Simulation summary

When Ag₂Ba₂CoO₂Se₂ (space group I4/mmm, #139) is calculated with r2SCAN, the formation enthalpy is -1.48 eV/atom.